According to r2SCAN+rVV10 on rescaled rev-vdW-DF2 geometries, F in place of one Mo atom 0.7 Å below the Mo(111) surface (F relaxes off the site) (remark: the same calculation in rev-vdW-DF2 missed its lab check on pure metals) has a F_Mo defect formation energy with chemical potentials fixed by gas-phase HF minus ½ H2 for F and the elemental solid for Mo of -0.24 eV and a ΔE_seg (this site minus the equivalent site at 5.2 Å depth) of -4.09 eV.

At the rev-vdW-DF2 level, *SiBrCl3 → *SiCl3 + *Br on NbSi2(10-12) (Si-terminated) (remark: not checked against measurements) shows a reaction energy for separately adsorbed reactants and products of -1.33 eV.